{"formula": "Ta2NbWC2", "sg": "P3m1", "case": "(11-20) surface, 4.6 Å film", "xc": "HSE06", "vacuum work function [eV]": 3.60}
{"formula": "CaPtAl2", "sg": "R3m", "case": "(11-20) facet, film thickness 4.3 Å", "xc": "HSE06", "vacuum work function [eV]": 2.84}
{"formula": "YTaAl", "sg": "P4/nmm", "case": "(100) facet, film thickness 8.1 Å", "xc": "r2SCAN+SOC", "vacuum work function [eV]": 3.50}
{"formula": "CoPt3", "case": "slab model of the (111) surface, ~11 Å thick, outermost Co replaced by Fe", "xc": "LDA", "vacuum work function [eV]": 5.62}
{"formula": "NiCu5", "sg": "C2/m", "case": "(100) surface, 3.8 Å film", "xc": "PBEsol", "vacuum work function [eV]": 4.61}
{"formula": "LaAg2Zn2", "sg": "I4/mmm", "case": "(100) facet, film thickness 4.3 Å", "xc": "LDA", "vacuum work function [eV]": 4.04}
{"formula": "Al2GeS", "sg": "I-42d", "case": "(110) facet, film thickness 5.9 Å", "xc": "LDA", "vacuum work function [eV]": 5.02}
{"formula": "Sc5RuPd4", "sg": "P4/mmm", "case": "(110) facet, film thickness 4.6 Å", "xc": "r2SCAN+SOC", "vacuum work function [eV]": 3.57}
{"formula": "RhCoZnSn", "sg": "F-43m", "case": "(110) facet, film thickness 6.4 Å", "xc": "PBEsol", "vacuum work function [eV]": 4.75}
{"formula": "Pt3Pd", "sg": "P6_3/mmc", "case": "(0001) facet, film thickness 4.6 Å", "xc": "PBEsol", "vacuum work function [eV]": 5.62}
{"formula": "V2MoAu", "sg": "P4/nmm", "case": "(101) facet, film thickness 9.0 Å", "xc": "PBEsol", "vacuum work function [eV]": 4.35}
{"formula": "TaPt", "sg": "Pmma", "case": "(001) facet, film thickness 9.9 Å", "xc": "rev-vdW-DF2", "vacuum work function [eV]": 4.44}
{"formula": "Ni2ZrGe2", "sg": "I4/mmm", "case": "(100) facet, film thickness 7.6 Å", "xc": "BEEF-vdW", "vacuum work function [eV]": 4.65}
{"formula": "W3Mo2Ge2Si8", "sg": "C2/m", "case": "(110) facet, film thickness 7.8 Å", "xc": "PBEsol", "vacuum work function [eV]": 4.56}
{"formula": "Ca4Ga2Al", "sg": "R-3m", "case": "(10-11) facet, film thickness 4.4 Å", "xc": "PBEsol", "vacuum work function [eV]": 2.38}
{"formula": "Ta4W5", "sg": "P-3m1", "case": "(10-10) facet, film thickness 7.8 Å", "xc": "PBEsol", "vacuum work function [eV]": 4.18}